Computed values

Compound  Symmetry  Method  Magnetization M [Bohr magnetons per atom]
Mn5Li7As6  C222  r2SCAN  0.78